Formula & Case & Functional & Remark & Result \\
\hline
InGaZnO4 quenched into the amorphous state at 270 K ps⁻¹ & O atom (neighbours Zn at 1.88 Å (which has 4 O), Zn at 1.99 Å (5 O), In at 2.09 Å (6 O), In at 2.21 Å (6 O); 2.34 Å from the defect) at interstitial H (charge 0; as H on metal; nearest metals Zn at 1.8 Å, Ga at 2.0 Å, Zn at 2.7 Å, In at 3.1 Å and Ga at 3.1 Å) & LAK on r2SCAN geometries & a learned potential made the glass; the structure isn't a minimum in HSE06; this form is never the stable one in HSE06 & integrated s spin density within the atom's PAW sphere 0.004 electrons; np↑ − np↓ within the atomic PAW sphere 0.099 electrons \\
amorphous gallium-zinc oxide (5:1 Ga:Zn) & O atom (neighbours Ga at 1.84 Å (which has 5 O), Ga at 1.85 Å (3 O), Zn at 2.04 Å (5 O); 3.24 Å from the defect) at an O vacancy (charge +1; the missing O was bonded to 3 Ga; nearest metals Ga at 1.6 Å, Ga at 2.7 Å, Ga at 2.8 Å, Ga at 3.1 Å and Ga at 3.4 Å) & DFT-r2SCAN & a learned potential made the glass; this form is never the stable one in HSE06 & integrated s spin density within the atom's PAW sphere 0.007 electrons; np↑ − np↓ within the atomic PAW sphere 0.063 electrons \\
amorphous In-Ga oxide (In:Ga = 3:1) & In atom (neighbours O at 2.08, 2.09, 2.17, 2.17, 2.25 and 2.33 Å; nearest metal Ga at 3.38 Å; 4.96 Å from the defect) at an O vacancy (charge +1; the missing O was bonded to 2 In and 1 Ga; nearest metals Ga at 1.8 Å, In at 2.1 Å, In at 2.7 Å, In at 2.9 Å and In at 3.7 Å) & DFT-r2SCAN & a learned potential made the glass; this form is never the stable one in HSE06 & integrated s spin density within the atom's PAW sphere 0.003 electrons; np↑ − np↓ within the atomic PAW sphere 0.002 electrons; d-orbital spin population in the atom's PAW sphere 0.001 electrons \\
amorphous gallium-zinc oxide (1:2 Ga:Zn) & O atom (neighbours Ga at 1.87 Å (which has 4 O), Ga at 1.88 Å (4 O), Ga at 1.99 Å (4 O); 2.62 Å from the defect) at an O vacancy (charge +1; the missing O was bonded to 1 Ga and 2 Zn; nearest metals Ga at 1.8 Å, Zn at 2.1 Å, Zn at 2.3 Å, Zn at 3.2 Å and Ga at 3.4 Å) & HSE06 on r2SCAN geometries & a learned potential made the glass; it may ionize in a larger cell; this form is never the stable one in HSE06 & integrated s spin density within the atom's PAW sphere 0.014 electrons; np↑ − np↓ within the atomic PAW sphere 0.048 electrons \\
amorphous In-Ga oxide (In:Ga = 2:1) & In atom (neighbours O at 2.04, 2.07, 2.16, 2.19 and 2.28 Å; nearest metal In at 3.07 Å; 2.52 Å from the defect) at an O vacancy (charge +1; the missing O was bonded to 2 In and 2 Ga; nearest metals Ga at 1.8 Å, In at 2.5 Å, Ga at 2.6 Å, In at 2.8 Å and Ga at 3.4 Å) & LAK on r2SCAN geometries & a learned potential made the glass; it may ionize in a larger cell; this form is never the stable one in HSE06 & integrated s spin density within the atom's PAW sphere 0.005 electrons; np↑ − np↓ within the atomic PAW sphere 0.006 electrons; d-orbital spin population in the atom's PAW sphere 0.006 electrons \\
amorphous indium gallium zinc oxide with an atomic ratio of In:Ga:Zn = 1:3:6 & Ga atom (neighbours O at 1.86, 1.88, 1.92, 1.95 and 2.07 Å; nearest metal Zn at 2.79 Å; 4.07 Å from the defect) at an O vacancy (charge +1; the missing O was bonded to 2 Ga and 1 Zn; nearest metals Ga at 1.6 Å, Ga at 1.8 Å, Zn at 2.5 Å, Ga at 3.4 Å and Zn at 3.5 Å) & LAK on r2SCAN geometries & a learned potential made the glass; this form is never the stable one in HSE06 & integrated s spin density within the atom's PAW sphere -0.001 electrons; np↑ − np↓ within the atomic PAW sphere -0.002 electrons; d-orbital spin population in the atom's PAW sphere 0.000 electrons \\
amorphous indium-zinc oxide (1:2 In:Zn) & Zn atom (neighbours O at 1.94, 1.94 and 1.99 Å; nearest metal Zn at 2.63 Å; 1.73 Å from the defect) at an O vacancy (charge +1; the missing O was bonded to 3 Zn; nearest metals Zn at 1.7 Å, Zn at 1.8 Å, Zn at 2.1 Å, Zn at 2.9 Å and Zn at 3.2 Å) & LAK on r2SCAN geometries & a learned potential made the glass; it may ionize in a larger cell; this form is never the stable one in HSE06 & integrated s spin density within the atom's PAW sphere 0.054 electrons; np↑ − np↓ within the atomic PAW sphere 0.057 electrons; d-orbital spin population in the atom's PAW sphere 0.004 electrons \\
amorphous indium gallium zinc oxide with an atomic ratio of In:Ga:Zn = 1:1:2 & Zn atom (neighbours O at 1.97, 2.00, 2.04 and 2.05 Å; H at 2.11 Å; nearest metal Zn at 2.85 Å; 2.11 Å from the defect) at interstitial H (charge 0; as H on metal; nearest metals Zn at 1.6 Å, Zn at 2.1 Å, Zn at 2.8 Å, Zn at 3.2 Å and In at 3.3 Å) & DFT-r2SCAN & a learned potential made the glass; the structure isn't a minimum in HSE06; this form is never the stable one in HSE06 & integrated s spin density within the atom's PAW sphere -0.006 electrons; np↑ − np↓ within the atomic PAW sphere -0.005 electrons; d-orbital spin population in the atom's PAW sphere 0.022 electrons \\
amorphous In-Ga-Zn oxide (In:Ga:Zn = 2:1:2) & In atom (neighbours O at 2.13, 2.17, 2.18, 2.18, 2.28 and 2.47 Å; nearest metal In at 3.09 Å; 4.49 Å from the defect) at an O vacancy (charge +1; the missing O was bonded to 2 In, 1 Ga and 1 Zn; nearest metals Ga at 1.8 Å, Zn at 1.9 Å, In at 2.7 Å, In at 2.7 Å and Zn at 3.3 Å) & DFT-r2SCAN & a learned potential made the glass; this form is never the stable one in HSE06 & integrated s spin density within the atom's PAW sphere 0.002 electrons; np↑ − np↓ within the atomic PAW sphere 0.001 electrons; d-orbital spin population in the atom's PAW sphere 0.001 electrons \\
amorphous In-Ga-Zn oxide (In:Ga:Zn = 5:1:6) & H atom (neighbours Zn at 1.78 Å (which has 4 O), Zn at 1.80 Å (4 O), In at 2.09 Å (4 O); nearest O at 2.27 and 2.37 Å) with the most spin in its sphere at interstitial H (charge 0; as H on metal; nearest metals Zn at 1.8 Å, Zn at 1.8 Å, In at 2.1 Å, Zn at 2.9 Å and In at 3.5 Å) & HSE06 on r2SCAN geometries & a learned potential made the glass; the structure isn't a minimum in HSE06; this form is never the stable one in HSE06 & integrated s spin density within the atom's PAW sphere 0.173 electrons \\
amorphous indium-gallium oxide (1:2 In:Ga) & Ga atom (neighbours O at 1.86, 1.88 and 1.89 Å; nearest metal Ga at 3.05 Å; 1.75 Å from the defect) with the most spin in its sphere at an O vacancy (charge +1; the missing O was bonded to 1 In and 2 Ga; nearest metals Ga at 1.8 Å, Ga at 1.9 Å, In at 2.0 Å, Ga at 3.0 Å and Ga at 3.3 Å) & DFT-r2SCAN & a learned potential made the glass; this form is never the stable one in HSE06 & integrated s spin density within the atom's PAW sphere 0.097 electrons; np↑ − np↓ within the atomic PAW sphere 0.082 electrons; d-orbital spin population in the atom's PAW sphere 0.009 electrons \\
amorphous indium gallium zinc oxide with an atomic ratio of In:Ga:Zn = 1:4:1 & Ga atom (neighbours O at 1.81, 1.88, 1.93 and 1.95 Å; H at 2.13 Å; nearest metal Ga at 2.86 Å; 2.13 Å from the defect) at interstitial H (charge 0; as H on metal; nearest metals Zn at 1.7 Å, Ga at 2.1 Å, Ga at 2.6 Å, Ga at 2.7 Å and Ga at 3.1 Å) & HSE06 on r2SCAN geometries & a learned potential made the glass; this form is never the stable one in HSE06 & integrated s spin density within the atom's PAW sphere -0.005 electrons; np↑ − np↓ within the atomic PAW sphere -0.004 electrons; d-orbital spin population in the atom's PAW sphere 0.007 electrons \\
amorphous indium-gallium oxide (1:1 In:Ga) & In atom (neighbours O at 2.12, 2.14, 2.22, 2.24, 2.31 and 2.44 Å; nearest metal In at 3.10 Å; 4.93 Å from the defect) at an O vacancy (charge +1; the missing O was bonded to 1 In and 2 Ga; nearest metals Ga at 1.7 Å, Ga at 1.7 Å, In at 2.6 Å, In at 3.6 Å and In at 3.9 Å) & DFT-r2SCAN & a learned potential made the glass; this form is never the stable one in HSE06 & integrated s spin density within the atom's PAW sphere 0.005 electrons; np↑ − np↓ within the atomic PAW sphere 0.002 electrons; d-orbital spin population in the atom's PAW sphere 0.001 electrons \\
amorphous gallium-zinc oxide (1:1 Ga:Zn) & Ga atom (neighbours O at 1.85, 1.85 and 1.85 Å; nearest metal Ga at 2.80 Å; 1.7 Å from the defect) with the most spin in its sphere at an O vacancy (charge +1; the missing O was bonded to 2 Ga and 2 Zn; nearest metals Ga at 1.7 Å, Zn at 2.0 Å, Ga at 2.5 Å, Zn at 2.7 Å and Zn at 2.9 Å) & HSE06 on r2SCAN geometries & a learned potential made the glass; this form is never the stable one in HSE06 & integrated s spin density within the atom's PAW sphere 0.100 electrons; np↑ − np↓ within the atomic PAW sphere 0.109 electrons; d-orbital spin population in the atom's PAW sphere 0.008 electrons \\
amorphous indium gallium zinc oxide with an atomic ratio of In:Ga:Zn = 10:1:1 & In atom (neighbours O at 2.10, 2.11, 2.13, 2.15 and 2.22 Å; nearest metal In at 3.18 Å; 2.35 Å from the defect) at an O vacancy (charge +1; the missing O was bonded to 4 In; nearest metals In at 2.2 Å, In at 2.2 Å, In at 2.3 Å, In at 2.3 Å and In at 3.4 Å) & LAK on r2SCAN geometries & a learned potential made the glass; it may ionize in a larger cell; this form is never the stable one in HSE06 & integrated s spin density within the atom's PAW sphere 0.007 electrons; np↑ − np↓ within the atomic PAW sphere 0.004 electrons; d-orbital spin population in the atom's PAW sphere 0.005 electrons \\
amorphous In-Ga-Zn oxide (In:Ga:Zn = 3:2:1) & In atom (neighbours O at 2.05, 2.05, 2.10, 2.10 and 2.50 Å; nearest metal Ga at 3.00 Å; 3.97 Å from the defect) at an O vacancy (charge +1; the missing O was bonded to 3 In and 1 Ga; nearest metals Ga at 1.5 Å, In at 1.9 Å, In at 2.3 Å, In at 2.9 Å and Ga at 3.7 Å) & DFT-r2SCAN & a learned potential made the glass; this form is never the stable one in HSE06 & integrated s spin density within the atom's PAW sphere 0.003 electrons; np↑ − np↓ within the atomic PAW sphere 0.003 electrons; d-orbital spin population in the atom's PAW sphere 0.002 electrons \\
amorphous indium gallium zinc oxide with an atomic ratio of In:Ga:Zn = 1:3:2 & Zn atom (neighbours O at 1.95, 1.97, 1.99 and 2.10 Å; nearest metal Zn at 3.11 Å; 4.13 Å from the defect) at interstitial H (charge 0; as H on metal; nearest metals Zn at 1.8 Å, Ga at 2.4 Å, Ga at 2.6 Å, Ga at 3.1 Å and Ga at 3.3 Å) & DFT-r2SCAN & a learned potential made the glass; this form is never the stable one in HSE06 & integrated s spin density within the atom's PAW sphere 0.000 electrons; np↑ − np↓ within the atomic PAW sphere 0.001 electrons; d-orbital spin population in the atom's PAW sphere 0.005 electrons \\
amorphous indium gallium zinc oxide with an atomic ratio of In:Ga:Zn = 3:1:2 & In atom (neighbours O at 2.12, 2.12 and 2.16 Å; H at 2.25 Å; nearest metal In at 3.11 Å; 1.95 Å from the defect) with the most spin in its sphere at an O vacancy holding one H (charge 0; as H on metal; the missing O was bonded to 3 In; nearest metals In at 2.0 Å, In at 2.2 Å, In at 2.4 Å, Zn at 3.4 Å and Zn at 3.5 Å) & LAK on r2SCAN geometries & a learned potential made the glass; it may ionize in a larger cell; this form is never the stable one in HSE06 & integrated s spin density within the atom's PAW sphere 0.226 electrons; np↑ − np↓ within the atomic PAW sphere 0.079 electrons; d-orbital spin population in the atom's PAW sphere -0.010 electrons \\
amorphous indium-zinc oxide (1:1 In:Zn) & In atom (neighbours O at 2.06, 2.09, 2.11, 2.11 and 2.29 Å; nearest metal Zn at 3.10 Å; 2.42 Å from the defect) at an O vacancy (charge +1; the missing O was bonded to 3 In; nearest metals In at 2.2 Å, In at 2.2 Å, In at 2.4 Å, Zn at 3.2 Å and Zn at 3.4 Å) & LAK on r2SCAN geometries & a learned potential made the glass; it may ionize in a larger cell; this form is never the stable one in HSE06 & integrated s spin density within the atom's PAW sphere 0.004 electrons; np↑ − np↓ within the atomic PAW sphere 0.002 electrons; d-orbital spin population in the atom's PAW sphere 0.003 electrons \\
amorphous indium-gallium oxide (1:5 In:Ga) & Ga atom (neighbours O at 1.85, 1.85, 1.86 and 1.93 Å; nearest metal Ga at 3.05 Å; 4.61 Å from the defect) at an O vacancy (charge +1; the missing O was bonded to 1 In and 2 Ga; nearest metals Ga at 1.8 Å, Ga at 2.0 Å, In at 2.1 Å, Ga at 3.6 Å and Ga at 3.6 Å) & LAK on r2SCAN geometries & a learned potential made the glass; this form is never the stable one in HSE06 & integrated s spin density within the atom's PAW sphere 0.003 electrons; np↑ − np↓ within the atomic PAW sphere 0.003 electrons; d-orbital spin population in the atom's PAW sphere 0.001 electrons \\
amorphous indium gallium zinc oxide with an atomic ratio of In:Ga:Zn = 2:1:1 & In atom (neighbours O at 2.06, 2.12, 2.16, 2.18 and 2.29 Å; nearest metal In at 3.07 Å; 2.04 Å from the defect) with the most spin in its sphere at an O vacancy (charge +1; the missing O was bonded to 3 In and 1 Zn; nearest metals In at 2.0 Å, Zn at 2.1 Å, In at 2.3 Å, In at 2.3 Å and In at 3.7 Å) & HSE06 on r2SCAN geometries & a learned potential made the glass; it may ionize in a larger cell; this form is never the stable one in HSE06 & integrated s spin density within the atom's PAW sphere 0.052 electrons; np↑ − np↓ within the atomic PAW sphere 0.032 electrons; d-orbital spin population in the atom's PAW sphere 0.008 electrons \\
amorphous In-Ga-Zn oxide (In:Ga:Zn = 2:3:1) & O atom (neighbours Ga at 1.82 Å (which has 3 O), In at 2.10 Å (6 O), In at 2.28 Å (5 O); 3.13 Å from the defect) at an O vacancy (charge +1; the missing O was bonded to 2 In and 1 Ga; nearest metals Ga at 1.6 Å, In at 2.5 Å, In at 2.6 Å, Zn at 2.9 Å and Ga at 2.9 Å) & DFT-r2SCAN & a learned potential made the glass; this form is never the stable one in HSE06 & integrated s spin density within the atom's PAW sphere 0.007 electrons; np↑ − np↓ within the atomic PAW sphere 0.066 electrons \\
amorphous indium gallium zinc oxide with an atomic ratio of In:Ga:Zn = 5:1:3 & In atom (neighbours O at 2.12, 2.14, 2.19, 2.21, 2.23 and 2.24 Å; nearest metal Zn at 2.91 Å; 3.86 Å from the defect) at interstitial H (charge 0; as H on metal; nearest metals Zn at 1.7 Å, In at 2.2 Å, Zn at 2.6 Å, Ga at 3.0 Å and Ga at 3.2 Å) & DFT-r2SCAN & a learned potential made the glass; the structure isn't a minimum in HSE06; this form is never the stable one in HSE06 & integrated s spin density within the atom's PAW sphere -0.001 electrons; np↑ − np↓ within the atomic PAW sphere -0.001 electrons; d-orbital spin population in the atom's PAW sphere 0.000 electrons \\
amorphous indium gallium zinc oxide with an atomic ratio of In:Ga:Zn = 3:1:1 & In atom (neighbours O at 2.14, 2.16, 2.18 and 2.22 Å; nearest metal Zn at 2.96 Å; 2.17 Å from the defect) at an O vacancy (charge +1; the missing O was bonded to 4 In; nearest metals In at 2.1 Å, In at 2.2 Å, In at 2.5 Å, In at 2.6 Å and In at 3.6 Å) & LAK on r2SCAN geometries & a learned potential made the glass; the structure isn't a minimum in HSE06; this form is never the stable one in HSE06 & integrated s spin density within the atom's PAW sphere 0.052 electrons; np↑ − np↓ within the atomic PAW sphere 0.039 electrons; d-orbital spin population in the atom's PAW sphere 0.007 electrons \\
amorphous indium-zinc oxide (5:1 In:Zn) & In atom (neighbours O at 2.01, 2.19, 2.19, 2.20 and 2.47 Å; H at 1.95 Å; nearest metal Zn at 2.96 Å; 1.95 Å from the defect) at an O vacancy holding two H (charge +1; as two H on metals; the missing O was bonded to 4 In and 1 Zn; nearest metals Zn at 1.9 Å, In at 2.4 Å, In at 2.6 Å, In at 2.8 Å and In at 2.8 Å) & DFT-r2SCAN & a learned potential made the glass; the structure isn't a minimum in HSE06; this form is never the stable one in HSE06 & integrated s spin density within the atom's PAW sphere 0.009 electrons; np↑ − np↓ within the atomic PAW sphere 0.010 electrons; d-orbital spin population in the atom's PAW sphere 0.017 electrons \\
amorphous indium gallium zinc oxide with an atomic ratio of In:Ga:Zn = 1:2:1 & In atom (neighbours O at 2.10, 2.16, 2.21, 2.22, 2.25 and 2.34 Å; nearest metal Zn at 2.92 Å; 2.89 Å from the defect) at interstitial H (charge 0; as H on metal; nearest metals Zn at 1.7 Å, Ga at 2.5 Å, Ga at 2.8 Å, Ga at 2.9 Å and In at 2.9 Å) & LAK on r2SCAN geometries & a learned potential made the glass; this form is never the stable one in HSE06 & integrated s spin density within the atom's PAW sphere -0.001 electrons; np↑ − np↓ within the atomic PAW sphere -0.002 electrons; d-orbital spin population in the atom's PAW sphere -0.001 electrons \\